zinc germanium arsenide in P4̄m2 by DFT (LDA) -> density of electronic states g(E) within roughly 0.2 eV on either side of the Fermi level 0.070 states/eV per atom
Pb4Zn2Se5Te in P-3m1, on the lattice of Pb4Cd2Se5Te by DFT-HSE06 -> calculated band gap Eg 0.33 eV